Al5As2N3 (space group C2, no. 5) / DFT (r2SCAN) / mass per unit volume: 3.798 g/cm³ / nearest-neighbor distance averaged over all atoms: 2.020 Å / a-axis lattice constant: 10.71 Å / length of lattice vector b: 4.866 Å / c lattice constant: 7.642 Å / conventional-cell β: 134.1 degrees
MoSi2-type AlAu2 / DFT (r2SCAN) / bulk elastic modulus: 149 GPa
N2PbSiTi4 (space group P2/m, no. 10) / TM / volume: 13.7 Å³/atom
Cu2Sn2PBi3 (space group C2) / DFT (r2SCAN) / formation energy: 0.12 eV per atom
Hf4Se8Te2Zr (space group P3m1, no. 156) / rev-vdW-DF2 / volume: 25.9 Å³/atom
Al5As3Se3 (space group Pmm2, no. 25) / SevenNet-0 (machine-learned potential) / formation energy: -0.65 eV per atom
Ge2SeTe, 2D slab, in-plane εxx = εyy = +0.75% / hybrid DFT (HSE06) / CBM depth below vacuum: 3.32 eV
C3Ge3Si4Sn2 (space group Pmm2, no. 25) / MACE-MPA-0 (machine-learned potential) / Voigt–Reuss–Hill shear modulus: 40.89 GPa / Hill-averaged Young's modulus: 107.6 GPa / νH: 0.316 / estimated Vickers hardness (empirical correlation): 6.174 GPa / polycrystalline P-wave velocity: 5.667 km s⁻¹ / shear sound speed (polycrystalline): 2.939 km s⁻¹
FrCrF6 (francium chromium fluoride) (space group R-3m, no. 166), spin polarization neglected / DFT (PBEsol) / volume: 18.0 Å³/atom
SrIr2O6 (strontium iridium oxide) (space group P-31m, no. 162), uniaxial [0001] strain of +2.25% / DFT (PBEsol) / density of states within about 0.2 eV of the Fermi energy: 0.767 states/eV per atom / spin polarisation near the Fermi level: 23.32 % / maximum local spin moment: 0.455 μ_B / energy relative to the unstrained structure: 0.818 meV per atom / axial stress under uniaxial loading (tensile positive): 1.308 GPa
Au4CuIn5 (space group P3m1) / PET-OMat-S (machine-learned potential) (remark: without LO-TO splitting) / maximum zone-center phonon frequency (no LO-TO splitting): 179 cm^-1
PbMgSn2S4 (lead magnesium tin sulfide) (space group Cmmm, no. 65) / MACE-MPA-0 (machine-learned potential) / formation energy: -0.65 eV per atom